First-principles data

Zn5Cu2Ni (#123) / r2SCAN+rVV10 / modulus of rigidity (G): 35 GPa / tensile modulus: 96 GPa